{"formula": "amorphous gallium zinc oxide with an atomic Ga:Zn ratio of 1:2", "case": "Ga atom (bonded to 4 O; 3.74 Å from the defect) at interstitial H (charge -1; as H on metal; nearest metals Zn at 1.7 Å, Zn at 1.7 Å, Zn at 2.6 Å, Ga at 2.7 Å and Zn at 2.7 Å)", "xc": "HSE06 on r2SCAN geometries", "remark": "such values missed their lab check; a learned potential made the glass; usually not the lowest form at this charge", "quadrupole coupling C_Q of ⁷¹Ga [MHz]": -7.6}
{"formula": "Zn solute at the Al Σ5(310)[001] STGB (fcc)", "case": "substituting for Al, 3.96 solute atoms per nm²", "xc": "PBEsol + Landauer transport", "remark": "the same calculation in r2SCAN missed its lab check on pure metals' clean boundaries; may not be converged", "specific resistance added to the clean boundary's [fΩ m²]": 0.028, "specific resistance [fΩ m²]": 0.346, "mean electron reflection probability [%]": 34.4, "Landauer conductance per area [×10¹⁵ S/m²]": 0.9953}
{"formula": "amorphous phase of In-Ga-Zn-O with 4:1:1 cation stoichiometry", "case": "O atom (bonded to 3 In; 1.81 Å from the defect) at interstitial H (charge -1; as a hydroxyl; nearest metals In at 2.5 Å, In at 2.7 Å, In at 2.8 Å, In at 3.2 Å and In at 3.3 Å)", "xc": "r²SCAN", "remark": "not checked against measurements; a learned potential made the glass; metals trap two of the electrons, and in HSE06 such forms are almost never as stable as charge +1; includes a lasting rearrangement of the glass; without the cell's charged background, about 0.2 eV higher per unit of positive charge; with the core hole its sign may differ", "initial-state O 1s binding-energy shift (relative to its element's mean in the defect-free film) [eV]": -0.19, "initial-state O 1s binding-energy shift (relative to the same atom without the defect) [eV]": 0.33}
{"formula": "the gas-phase abstraction Al(C2H5)3 + NH2 → Al(C2H4)(C2H5)2 + NH3", "xc": "PBE0-D3(BJ)//ωB97X-D3(BJ)", "remark": "the same calculation in ωB97M-V missed its lab check on activation energies; the saddle lies below the separated products", "activation enthalpy at 298 K (from separated reactants, doublet path) [kJ/mol]": -111.8}